{"formula": "gamma-nickel orthosilicate", "case": "neutral silicon-site vacancy, 28 atoms per supercell", "xc": "PBE", "total magnetization of the cell [μB]": 12, "maximum local spin moment [μB]": 1.474}
{"formula": "SnSi3Ge4", "sg": "Pmm2, no. 25", "xc": "PBEsol", "calculated maximum gap around the Fermi energy [eV]": 0.238, "calculated HOMO-LUMO energy gap ΔEHL [eV]": 0.238}
{"formula": "Ge4Te3Se", "case": "two-dimensional (2D) nanosheet", "xc": "LDA", "mixing energy relative to isostructural GeSe and GeTe sheets [meV atom⁻¹]": 9.719}
{"formula": "Sn4Pb6SeS3Te6", "sg": "C2, no. 5", "xc": "PBEsol", "crystallographic density Dx [g cm⁻³]": 7.422, "average distance from each atom to its closest neighbor [angstrom]": 3.007, "cell parameter a [angstrom]": 7.606, "lattice parameter b [angstrom]": 21.92, "lattice parameter c [angstrom]": 7.602, "conventional unit cell angle β [°]": 110.2}
{"formula": "wurtzite-derived zinc silicon nitride", "case": "(100) facet, film thickness 7.9 Å", "xc": "AM05", "ionisation energy [eV]": 5.53}
{"formula": "calcium chloride", "sg": "Fm-3m, no. 225", "expt.": "CaCl2 (hydrophilite, Pnnm): density 2.15 g/cm³", "xc": "PBEsol", "cell parameter a [angstrom]": 6.631, "crystallographic density Dx [g cm⁻³]": 2.529, "average distance from each atom to its closest neighbor [angstrom]": 2.871, "average distance d_avg from Cl to the 4 nearest atoms [angstrom]": 2.871}
{"formula": "GaInNSb", "sg": "R3m, no. 160", "case": "substitutional cobalt impurity at the gallium site, 1 out of 7", "xc": "MACE-MPA-0 (machine-learned potential)", "substitutional energy [eV]": 0.35}
{"formula": "GeZrO4", "sg": "Cmmm", "case": "(010) surface, 6.7 Å film", "xc": "PBE", "remark": "doubtful: it includes the strain energy of another functional's geometry", "surface energy [J m-2]": 0.72}
{"formula": "Sn2SSe3", "sg": "P3m1, no. 156", "case": "substitutional niobium impurity at the tin site (next to 6 Se), 1 out of 8", "xc": "PBE+D2", "remark": "doubtful", "total magnetization of the cell [μB]": 0.222, "maximum local spin moment [μB]": 0.058}
{"formula": "vacancy-ordered double perovskite rubidium hexachloropalladate", "case": "(111) facet, film thickness 11.4 Å", "xc": "r2SCAN", "surface energy [J m-2]": 0.10}
{"formula": "NiSi2", "sg": "Fm-3m", "xc": "RPBE", "density of electronic states g(E) within roughly 0.4 eV on either side of the Fermi level [states/eV per atom]": 0.272}
{"formula": "AlIn2Cu3O6", "sg": "C2/m, no. 12", "case": "(100) facet, film thickness 15.2 Å", "xc": "PBEsol", "average distance from each atom to its closest neighbor [angstrom]": 1.887, "film thickness measured between the outermost atomic centers [angstrom]": 13.60, "shortest interatomic distance [angstrom]": 1.790}
{"formula": "AlGa2As2Sb", "sg": "P3m1, no. 156", "case": "(11-20) facet, film thickness 6.2 Å", "xc": "LDA", "calculated band gap Eg [eV]": 0.23}
{"formula": "CdZnTe2", "sg": "Pmn21", "xc": "r2SCAN", "mean atomic volume [Å³/atom]": 31.8}
{"formula": "Ti2SSe3", "sg": "P3m1, no. 156", "xc": "PBE+D3(BJ)", "density of electronic states g(E) within roughly 0.4 eV on either side of the Fermi level [states/eV per atom]": 0.297}
{"formula": "Mo4SeS3Te4", "case": "two-dimensional (2D) nanosheet", "xc": "PBEsol", "remark": "doubtful", "mh* (harmonic average over directions) [m_e]": 7.098}
{"formula": "InSbSeTe2", "sg": "R3m", "case": "sheet, 3 layers", "xc": "HSE06", "remark": "doubtful", "ionisation energy [eV]": 5.47}
{"formula": "ε-InAu3", "xc": "r2SCAN", "density of electronic states g(E) within roughly 0.2 eV on either side of the Fermi level [states/eV per atom]": 0.293}
{"formula": "Zn2Cu5", "sg": "R-3m, no. 166", "xc": "PBE", "calculated band gap Eg [eV]": 0.00}
{"formula": "ZnMgSe2", "sg": "P4/mmm, no. 123", "xc": "r2SCAN", "highest zone-center phonon frequency of the computed cell [cm⁻¹]": 235.9, "mixing enthalpy with respect to Fm-3m MgSe and Fm-3m ZnSe [meV atom⁻¹]": 13.68}
{"formula": "Cu2Y", "sg": "Imma, no. 74", "xc": "r2SCAN", "density of electronic states g(E) within roughly 0.2 eV on either side of the Fermi level [states/eV per atom]": 0.620}
{"formula": "Nb3TaN4", "sg": "Imm2, no. 44", "case": "(100) facet, film thickness 7.4 Å", "xc": "r2SCAN", "remark": "doubtful: it includes the strain energy of another functional's geometry", "surface energy [J m-2]": 2.84}
{"formula": "MnFe", "sg": "Pm-3m, no. 221", "case": "substitutional nickel impurity at the manganese site, 25% Ni-doped", "xc": "LDA", "density of electronic states g(E) within roughly 0.4 eV on either side of the Fermi level [states/eV per atom]": 1.772, "spin polarization ratio near the Fermi energy [%]": 25.47, "total magnetization of the cell [μB]": 10.94, "maximum local spin moment [μB]": 1.612}
{"formula": "Pd2BC2", "sg": "I4/mmm", "case": "(110) surface, 6.1 Å film", "xc": "PBE", "average distance from each atom to its closest neighbor [angstrom]": 1.704, "film thickness measured between the outermost atomic centers [angstrom]": 4.418, "shortest interatomic distance [angstrom]": 1.462}